DFT results

According to vdW-DF2, KNaAsH (space group P3m1) has an elastic constant C13 of 3.68 GPa, an elastic constant C33 of 26.89 GPa, an elastic constant C44 of 2.83 GPa, a polycrystalline Poisson's ratio ν (Hill average) of 0.304, a longitudinal acoustic velocity (polycrystalline average) of 3.391 km s⁻¹ and a transverse sound velocity v_t of the polycrystalline aggregate of 1.799 km s⁻¹.

At the r2SCAN meta-GGA level, Sc2MoSi5 (space group I4mm, No. 107) shows a DOS near E_F (about ±0.2 eV) of 0.508 states/eV per atom.